DFT results

compound & method & remark & electron barrier [eV] & hole barrier [eV] \\
\hline
P63/mmc Co(10-10) on P-1 In4Sn3O12(001) & r²SCAN+rVV10 with HSE06 band edges & this method failed a lab check: a barrier's change between two metals on one substrate & -0.187 & 2.97 \\
Ru$_{2}$Si/BP(110) contact & r²SCAN with HSE06 band edges & this method failed a lab check: a barrier's change between two contacts on one III–V crystal; this method failed a lab check: a barrier's change between two nitrides or other such compounds on Si or Ge & 1.37 & 0.579 \\
cubic YB$_{12}$(110) on a cubic SrO(100) substrate, fit 2 & r²SCAN+rVV10 with HSE06 band edges & this method failed a lab check: a barrier's change between two metals on one substrate & 0.963 & 3.81 \\
cubic Na(100) on a cubic NaBr(100) substrate & r²SCAN+rVV10 with HSE06 band edges & this method failed a lab check: a barrier's change between two metals on one substrate & 0.581 & 4.76 \\
Fm-3m Pt(100) on Fm-3m CaS(100) & r²SCAN+rVV10 with HSE06 band edges & this method failed a lab check: a barrier's change between two metals on one substrate & 1.38 & 2.02 \\
cubic Pt(110) on a rhombohedral SrNiF$_{6}$(11$\bar{2}$0) substrate & r²SCAN+rVV10 with HSE06 band edges & this method failed a lab check: a barrier's change between two metals on one substrate & 0.540 & 3.30 \\
tetragonal TaP(001) on a cubic BaSnO$_{3}$(100) substrate & r²SCAN+rVV10 with HSE06 band edges & this method failed a lab check: a barrier's change between two metals on one substrate & -0.822 & 3.41 \\
monolayer PtTe2 on NbSe2 & r²SCAN+rVV10 with HSE06 band edges & this method failed a lab check: a barrier's change between two contacts, against spectra & 0.972 & -0.321 \\